DFT results

| Compound | Symmetry | Case | Theory | Result |
|---|---|---|---|---|
| CoFe3N4 | P-43m | under biaxial strain of +0.5% in the (001) plane | PBEsol | DOS within ~0.2 eV of EF 0.531 states/eV per atom; ΔE vs. the undeformed cell 0.388 meV/atom; direction-averaged in-plane stress σip (positive for tension) 1.384 GPa |
| RhNiCs2S4 | P2/c | under uniaxial strain of -2% in the [010] direction | r2SCAN | unit-cell parameter a 7.759 Å; unit-cell parameter b 7.297 Å; cell parameter along the c axis 6.435 Å; theoretical density 5.237 g/cc; average nearest-neighbor distance 2.627 Å; minimum first-shell distance around Cs 3.325 Å |